trigonal CdHgZn2Se4 (P3m1) (keeping the CdHgZn2S4 lattice) was studied in DFT (PBE), where its computed bandgap equals 0.5 eV.

rhombohedral LuGaO3 (R3c) was studied in DFT (PBE), where its volume equals 12 Å^3/atom.

A sheet of IrAsI (under an in-plane biaxial strain of -1.5%) was studied in DFT (PBE) (remark: doubtful), where its E_vac − EF equals 4.4 eV.

cubic LaYTi2Se6 (Fm-3m) was studied in RPBE, where its density of states within about 0.2 eV of the Fermi energy equals 0.611 states/eV per atom.

Within HSE06@PBE, tetragonal Na2Mg2CS (P4mm) is found to have a computed bandgap of 1.4 eV.

Within MACE-MPA-0 (machine-learned potential), trigonal SiSn (P3m1) (biaxially strained by -2% in the (11-20) plane) is found to have a volume of 27 Å^3/atom.

Within PBE+U, orthorhombic CsNaMnO3 (Cmcm) is found to have a net magnetic moment μ of 0.0 μB per atom.

Within RPBE, orthorhombic BaCuFeAs2 (F222) is found to have a density of states within about 0.4 eV of the Fermi energy of 0.374 states/eV per atom and a largest single-site spin moment (m_max) of 2.875 Bohr magnetons.

Within MACE-MPA-0 (machine-learned potential), La2YLuO6 (P21/c) is found to have a volume of 15 Å^3/atom.

trigonal Ge2Si5C5 (P3m1) (pressure: 1 GPa) was studied in rev-vdW-DF2 (remark: doubtful: this method may have relaxed the cell to another structure than the given one), where its density of states within about 0.4 eV of the Fermi energy equals 0.191 states/eV per atom.

tetragonal PdIrGe (P4/nmm) (keeping the PdNiGe lattice) was studied in DFT (PBE), where its ρλ along the c-axis equals 15.71 10⁻¹⁶ Ω m².

monoclinic Ge4S2SeTe (Pm) was studied in optB86b-vdW, where its volume equals 24 Å^3/atom.

monoclinic Cs2Co3O4 (C2/c) was studied in r2SCAN meta-GGA, where its largest single-site spin moment (m_max) equals 2.550 Bohr magnetons.

wurtzite MgTe (P63mc) (input geometry: Cmc2_1, No. 36) was studied in DFT (PBEsol), where its energy relative to wurtzite equals 0.00 meV per atom.

Within DFT (PBEsol), NbTi3O8 (C2/m) (+2.4% biaxial strain in the (001) plane) is found to have a computed bandgap of 0.0 eV.

triclinic YLaSiGeO7 (P1) ((010) biaxial strain, ε∥ = +3.6%, ε⊥ = 0) was studied in HSE06 hybrid DFT, where its computed minimum direct energy gap equals 5.858 eV.